Calculated properties

With GGA-PBEsol, we obtain for a 3-atom Pd cluster on bare β-Mo2N(001) (lowest flat-lying form) a shortest Pd-Pd bond length in the cluster of 2.72 Å, a nearest-neighbour distance to surface N of 2.06 Å, a Bader net charge on the supported cluster (positive = electron-deficient) of -1.12 e, a Hirshfeld net spin population N↑ − N↓ of the cluster of 0.0 μ_B and an adhesion energy from a single-point free-cluster reference at the supported geometry (positive if bound) of 10.01 eV.